Hg₂Be₄S₃Se₃ (space group P3m1) by DFT (PBEsol) -> formation energy per atom -0.60 eV per atom
GePb₂Te₃ (space group P-3m1) by optB88-vdW -> formation energy per atom -0.34 eV per atom
La₅YAu₄Zn₂ (space group I4mm) by vdW-DF-C09 (remark: doubtful: it includes the strain energy of another functional's geometry) -> formation energy per atom -0.56 eV per atom
trinickel silicide (space group I4/mmm) by RPA@r2SCAN -> formation energy per atom -0.32 eV per atom [expt.: Ni3Si (Pm-3m): formation enthalpy -149 kJ/mol, or -0.386 eV/atom (298 K)]
GeSnSSe (space group Cm) by SevenNet-0 (machine-learned potential) (remark: doubtful: it relaxed to a cell whose proportions differ from the given one's by over 8%) -> formation energy per atom -0.34 eV per atom
Ta₂WTi₂C₅ (space group P3m1) by hybrid DFT (HSE06) (remark: doubtful: it includes the strain energy of another functional's geometry) -> formation energy per atom -0.24 eV per atom
In4Al3As2Bi5 (space group R3m) by hybrid DFT (HSE06) -> formation energy per atom -0.10 eV per atom
Zr6C2N (space group P-31m) by DFT (r2SCAN) -> formation energy per atom -0.95 eV per atom
MgYGaSn (space group Pmmm) by DFT (PBEsol) -> formation energy per atom -0.54 eV per atom
TaNi₅ (space group F-43m) by rMS-RPBEl -> formation energy per atom -0.22 eV per atom
SbGaSSe₂ (space group R3m) by PBEsol+D3 -> formation energy per atom -0.45 eV per atom
La₂CoNiO₆ (space group R-3) by DFT (PBEsol) (remark: doubtful) -> formation energy per atom -2.28 eV per atom